r²SCAN run on Sr2CuSi2O7 (space group No. 113) finished: single-crystal elastic constant C11 = 169 GPa, single-crystal elastic constant C12 = 83.1 GPa, single-crystal elastic constant C13 = 58.8 GPa, single-crystal elastic constant C33 = 139 GPa, single-crystal elastic constant C44 = 36.3 GPa, single-crystal elastic constant C66 = 58.3 GPa
r²SCAN run on Ca3Ir2Ga2 (space group No. 57) finished: average atomic basin volume of calcium from Bader analysis = 14.6 Å^3, average atomic basin volume of iridium from Bader analysis = 31.4 Å^3, average atomic basin volume of gallium from Bader analysis = 23.8 Å^3